formula  space group  system  method  result
MgFeRh2  P4/mmm  -  r2SCAN  bare Drude plasma energy 5.04 eV; minimum unscreened ħω_p over polarizations 4.71 eV; energy of the lowest-lying plasmon 15.30 eV; solar energy absorption of an opaque layer 41 %; daylight transmittance of a 10 nm film 15 %; width of the hyperbolic region 0.00 eV
N3H  Cc  -  r²SCAN+rVV10 shifted to the HSE06 gap  long-wavelength refractive index 1.77; high-frequency relative permittivity 3.13; index of refraction at 589 nm 1.81; birefringence Δn at long wavelengths 0.532; Δn(589 nm) 0.574; Abbe no. 29
Sr4BiAs2  I-42d  -  r²SCAN+rVV10  product of resistivity and electron mean free path along the least favourable axis 40.2 ×10⁻¹⁶ Ω m²
YMgInCl6  P-31c  -  r²SCAN+rVV10  valence-band hole effective mass within the ab plane 1.3 mₑ; hole effective mass along [001] 0.70 mₑ
KPdAs  C2/m  -  r²SCAN+rVV10  shortest Pd–As bond length 2.45 Å; shortest K–Pd bond length 3.07 Å
Zr2MoPd  P4/mmm  -  r2SCAN  E_f -0.34 eV/atom
MgPt4CuGa2  R-3m  -  r2SCAN  average Bader charge of Mg 1.64 e; average Bader charge of Pt -0.93 e; average Bader charge of Cu 0.38 e; average Bader charge of Ga 0.84 e
Ba8Bi5As  I-4  -  r²SCAN+rVV10  product of resistivity and electron mean free path along the least favourable axis 46.6 ×10⁻¹⁶ Ω m²
Mg14MnCrO16  Pmmm  -  r²SCAN+U  electric field gradient V_zz at Mn 3.06 ×10²¹ V/m²; EFG asymmetry parameter η at the Mn site 0.26; magnitude of the Mn quadrupole coupling constant 24.4 MHz; highest-frequency Mn NQR line 7.23 MHz; electric field gradient V_zz at Cr 8.57 ×10²¹ V/m²; EFG asymmetry parameter η at the Cr site 0.95
LiCdBO3  P-6  -  r2SCAN  elastic constant C11 191 GPa; elastic constant C12 75.5 GPa; elastic constant C13 56.7 GPa; elastic constant C33 132 GPa; elastic constant C44 11.3 GPa
PdGaSb  P42/mmc  121Sb Mössbauer spectrum  r2SCAN  Sb Mössbauer isomer shift with respect to InSb -1.52 mm/s; Sb Mössbauer quadrupole coupling constant e²qQ -2.11 mm/s; electric field gradient V_zz at Sb 4.82 ×10²¹ V/m²; EFG asymmetry parameter η at the Sb site 0.00
Ca8Pt2Au  Cm  -  r2SCAN  E_f -0.58 eV/atom